DFT (PBEsol) predicts that V2Rh (space group I4/mmm, no. 139) has a N(E) within ~0.2 eV of EF of 1.492 states/eV per atom and an avg. Fermi velocity vF of 2.707 10⁵ m/s.

DFT (PBEsol) gives Pb3Cd3SSe5 (space group P3m1, no. 156) a ΔEf of -0.42 eV atom⁻¹.

r2SCAN+rVV10 gives Fe6ZnGe (space group P4/mmm, no. 123) a total magnetic moment per atom of 1.84 μB/atom.

DFT (PBEsol) gives Co7Pt (space group Fm-3m, no. 225) (+1% biaxial strain in the (001) plane) a ρ_calc of 11.18 g cm⁻³, an avg. NN distance rNN of 2.509 Å, a smallest first-neighbour distance of platinum of 2.509 Å, a longest center-to-vertex distance in the Pt coordination polyhedron of 2.536 Å and a strain along the (001) plane normal of -1.179 %.

DFT (PBEsol) predicts that CuCoPtPd (space group Pmmm, no. 47) has a N(E) within ~0.2 eV of EF of 1.347 states/eV per atom, an electron spin polarization in an energy window around EF of -71.91 %, a largest on-site spin moment of 1.965 μB, an E_MCA (positive: easy axis, negative: easy plane) of -0.731 meV atom⁻¹, a MAE density (easy axis if positive) of -8.982 MJ/m³ and an orbital magnetic moment of the most magnetic element of 0.113 μB.

DFT (r2SCAN) gives Lu2VNiO6 (space group R-3, no. 148) a volume per atom of 10.9 A^3/atom.

DFT (r2SCAN) predicts that HAlTeO5 (space group C2/c) has a volume per atom of 11.5 A^3/atom.

DFT (r2SCAN) gives Pd3Ni3GeSi5 (space group P4mm, no. 99) a N(E) within ~0.4 eV of EF of 0.279 states/eV per atom.

DFT (PBEsol) gives CoPb2 (space group C2/m, no. 12) a volume per atom of 21.4 A^3/atom.

hybrid DFT (HSE06) gives MoAlGe (space group I4mm, no. 107) a wavenumber of the lowest-lying optical phonon at the Brillouin zone centre (negative if imaginary) of 212.0 cm-1.

DFT (r2SCAN) gives SbAlPAs (space group I41md, no. 109) an optical reflectivity at a wavelength of 589 nm of 64.79 %, a refractive index at 589 nm of 3.505, an extinction coefficient k at 589 nm of 4.419, a refractive index at 193 nm of 1.264 and an extinction coefficient k at 193 nm of 2.477.

HSE06+D3(BJ) predicts that ordered ZrS1.5Se0.5 (space group Fmm2, no. 42) (at 12 GPa) has a volume per atom of 16.4 A^3/atom.

MACE-MPA-0 (machine-learned potential) predicts that indium sulfide (space group Cc, no. 9) (-4.5% uniaxial strain along [010]) has a strain energy of 5.033 meV atom⁻¹ and a uniaxial normal stress (compression negative) of -1.187 GPa.

HSE06+BSE predicts that rubidium lithium molybdate (space group P31c, no. 159) (-0.5% biaxial strain in the (0001) plane) has a binding energy of the lowest Q = 0 exciton of 3.176 eV, an excitation energy of the lowest-lying bright excitonic state of 4.210 eV and an index of refraction at 589 nm (excitons included) of 1.723.

DFT (r2SCAN) predicts that B8P6SbAs (space group Amm2, no. 38) (-1.2% uniaxial strain along [001]) has a theoretical energy band gap of 1.14 eV.

revTPSS gives Mg2Sc2Ta (space group I4/mmm) a N(E) within ~0.2 eV of EF of 0.997 states/eV per atom.